Computed values

1. AlTb$_{16}$P$_{15}$ (Im$\bar{3}$m): PBEsol D$_{calc}$ 7.04 g cm⁻³, signed distance to the hull of all other phases (positive above) 47 meV atom⁻¹, density of states at the Fermi level 0.44 per eV per atom
2. Sr$_4$NaB$_3$N$_6$ (Im$\bar{3}$m): r2SCAN D$_{calc}$ 3.81 g cm⁻³, signed distance to the hull of all other phases (positive above) -61 meV atom⁻¹, energy of cohesion 5.22 eV per atom [experiment: density = 3.754 g/cm³ (cubic, calculated from X-ray cell)]